formula	space group	system	theory	remark	result
amorphous InGaZnO4 (cooled at 270 K/ps)	-	O atom (neighbours Ga at 1.84 Å (which has 4 O), Ga at 1.91 Å (4 O), Ga at 1.96 Å (4 O)), defect-free, quenched sample 3	HSE06 ΔSCF on r²SCAN geometries	not checked against measurements; a learned potential made the glass	ΔE_B(O 1s) with respect to the pristine-film O average 1.21 eV
a single Au adatom on Au(111)	-	-	transition-state theory on r²SCAN+rVV10	this method missed its lab check on barriers	hopping rate per path in the easiest direction at 25 °C 8.7e+09 s⁻¹; hopping rate per path in the easiest direction at 100 °C 2.4e+10 s⁻¹
4H-silicon carbide	P6₃mc	O atom occupying a C lattice site paired with the C vacancy, 4H polytype, charge state +2, at the C site with 4 Si neighbors at 1.89 Å and the C site with 4 Si neighbors at 1.88–1.90 Å	r²SCAN	the vacancy's electrons may be shared out unevenly	Bader charge of one Si atom 1.5 Å from the defect center 1.15 e; Bader charge of one Si atom 2.0 Å from the defect center 2.81 e; Si Bader charge averaged over 2 atoms located 2.5 Å from the center of the defect 2.23 e; C Bader charge averaged over 2 atoms located 2.6 Å from the center of the defect -2.73 e; C Bader charge averaged over 2 atoms located 2.7 Å from the center of the defect -2.64 e; Si Bader charge averaged over 2 atoms located 3.0 Å from the center of the defect 2.80 e
bare MgO (100) substrate	-	surface Mg atom (bonded to 5 O, and to O of the adsorbate; 0.1 Å above the adsorbate-free surface's top heavy atom; one of 2 alike) beside reacted acetylacetone (enol) (split into C5H7O2 (on Mg) and H (on O)), coverage = 0.71/nm2	PBEsol ΔSCF on r²SCAN+rVV10 geometries	other products may be lower	XPS chemical shift of Mg 2p3/2 from the substrate component 0.53 eV
clean Mo(110)	-	reaction Mo(NMe2)4 → C8H23MoN4* + H* (by C-H scission; Mo(NMe2)4 = tetrakis(dimethylamido)molybdenum) at a full inhibitor layer of bis(dimethylamino)dimethylsilane (bound by SiMe2(NMe2)2 → SiC6H17N2* + ½ H2; 2.0 per nm²), 1.54 nm² supercell, gas pressure 10 Pa	transition-state theory on r²SCAN+rVV10	not checked against measurements; a product has no bond to the surface, and might desorb; assumes that the H is carried off; the inhibitors move aside, over an unknown barrier; with estimated vibrations	lg(r_net / s⁻¹) per site, competing pathways excluded, T = 150 °C -17.5; lg(r_net / s⁻¹) per site, competing pathways excluded, T = 250 °C -15.2; lg(r_net / s⁻¹) per site, competing pathways excluded, T = 350 °C -13.6
Mo(HCl)(NH)Cl₂* on the Mo/N-terminated β-Mo₂N(001) surface	-	-	rev-vdW-DF2	some starts fell apart, so it may be short-lived	Bader charge on the adsorbate (net) -0.91 e; adsorption-induced work function change at a coverage of one adsorbate per 1.08 nm² -0.38 eV; highest adsorbate normal-mode frequency (harmonic approximation) 3360 cm⁻¹
gaseous LaCl2(OSiMe3)	-	-	PBE0-D3(BJ)	-	electric dipole moment 4.38 D; HOMO level -8.17 eV; calculated E_gap (HOMO-LUMO) 6.12 eV; zero-point energy (ZPE) 305.1 kJ/mol; standard molar entropy at 298 K 518 J/(mol K); harmonic vibrational frequency of the most intense IR band 928 cm⁻¹
gaseous MoO2	-	name: molybdenum dioxide	binary-encounter-Bethe (BEB) theory on Hartree-Fock orbitals with an ωB97M-V threshold	not checked against measurements; Hartree-Fock's electronic state may differ from DFT's	maximum total electron-impact ionization cross section 7.37 Å²; electron ionization (EI) cross-section peak energy 88 eV